Simulation summary

* Pb2SiGe2 (Cm), +2% uniaxial strain along [100]: r2SCAN+rVV10 (remark: doubtful: the k-mesh, or the interpolation on it, may be too coarse) density of electronic states g(E) within roughly 0.2 eV on either side of the Fermi level 0.152 states/eV per atom
* Pb₄MnSe₂Te₃ (I4mm, no. 107), +2.4% isotropic strain within the (001) plane: MACE-MPA-0 (machine-learned potential) (remark: not the ground state) strain-induced change in total energy 10.36 meV/atom, average in-plane stress (σ_xx + σ_yy)/2 (tensile > 0) 2.078 GPa
* AlSbSe4 (P2/m): HSE06+D3(BJ) (remark: doubtful: it includes the strain energy of another functional's geometry) ΔE_f -0.43 eV atom⁻¹
* Ti3V2N4 (C2/m), at 16 GPa: DFT-LDA density of electronic states g(E) within roughly 0.2 eV on either side of the Fermi level 0.263 states/eV per atom
* 1T-titanium diselenide, uniaxial strain ∥ [1-100]: +1.5%: vdW-DF3-opt1 density of electronic states g(E) within roughly 0.2 eV on either side of the Fermi level 0.312 states/eV per atom, mean magnitude of the group velocity on the Fermi surface 3.297 10⁵ m/s
* IrIn2 (Fddd), -2.25% uniaxial strain along [100]: r2SCAN+SOC computed band gap 0.00 eV
* SrAg₂GeS₄ (Pmn2₁, no. 31), +1.5% isotropic strain within the (100) plane: hybrid DFT (HSE06) longest S–X distance (X = first-shell neighbor) 2.554 Å, (100) out-of-plane strain -1.560 %
* alpha-zinc pyrovanadate: DFT (r2SCAN) (remark: doubtful) electron effective mass m* 2.71 m0
* Nb₅Al₂C₂N (R-3m, no. 166): OFR2 (remark: doubtful: it includes the strain energy of another functional's geometry) ΔE_f -0.73 eV atom⁻¹
* ordered GeSe₀.₇₅Te₀.₂₅ (Pm, no. 6): r2SCAN+rVV10 ΔE_f -0.15 eV atom⁻¹
* YCu₂BiO₂Se₂ (Cmm2, no. 35), P4mm configuration: DFT (r2SCAN) computed band gap 0.81 eV
* FeCo₇ (P-6m2, no. 187): DFT-LDA (remark: doubtful: it includes the strain energy of another functional's geometry) ΔE_f 0.03 eV atom⁻¹
* Pd₂B (I4/mcm, no. 140), with the lattice vectors of Co₂B: hybrid DFT (HSE06) B_0 825 GPa
* Sc2MnRh3 (Cmmm): DFT (PBEsol) ΔE_f -0.70 eV atom⁻¹
* ScAgCu₂F₈ (I-4, no. 82): DFT-LDA maximum atom-resolved spin moment 0.000 μB
* Cs₂KSnOF₅ (I4mm, no. 107), uniaxial strain ∥ [110]: -0.8%: DFT (r2SCAN) strain-induced change in total energy 0.380 meV/atom, uniaxial stress (tension positive) -0.548 GPa